{"formula": "C40H42", "sg": "P-1, no. 2", "case": "at a pressure of 1 GPa", "xc": "SCC-DFTB+LJ (tight binding)", "remark": "doubtful", "electron effective mass m* [m_e]": 8.94}
{"formula": "aluminum hafnium niobium oxide (AlHf2NbO8)", "sg": "I-4m2, no. 119", "xc": "PBEsol", "electron effective mass m* [m_e]": 1.20}
{"formula": "LiHfNO", "sg": "Pmmn, no. 59", "xc": "TASK", "electron effective mass m* [m_e]": 0.63}
{"formula": "beryllium zinc sulfide (Be2Zn5S7)", "sg": "R3m, no. 160", "case": "+1% (0001) biaxial strain", "xc": "PBEsol", "electron effective mass m* [m_e]": 0.23}
{"formula": "CB4Cl6O", "sg": "R3m, no. 160", "case": "at a pressure of 1.5 GPa", "xc": "GLLB-SC", "electron effective mass m* [m_e]": 3.41}
{"formula": "r-BN", "sg": "R3m", "xc": "rVV10", "electron effective mass m* [m_e]": 0.52}
{"formula": "Co2P2O7", "sg": "P21/c", "xc": "r2SCAN", "remark": "doubtful", "electron effective mass m* [m_e]": 8.73}
{"formula": "LaScGeN2O2", "sg": "P3m1", "xc": "MS-PBEl", "electron effective mass m* [m_e]": 0.64}
{"formula": "Pb3SeO6", "sg": "R-3, no. 148", "xc": "r²SCAN+rVV10", "electron effective mass m* [m_e]": 0.51}
{"formula": "RhC6N6H3", "sg": "P-31m, no. 162", "case": "+2.4% (0001) biaxial strain", "xc": "HSE06", "remark": "doubtful: the result may have an error that comes from the set-up or the analysis", "electron effective mass m* [m_e]": 2.32}
{"formula": "C5H8NO3PSe", "sg": "P21/c, no. 14", "xc": "HSE06+D3", "remark": "doubtful", "electron effective mass m* [m_e]": 8.43}
{"formula": "lithium zirconium rhodium silicide (LiZrRhSi)", "sg": "F-43m, no. 216", "xc": "r²SCAN-L", "electron effective mass m* [m_e]": 0.88}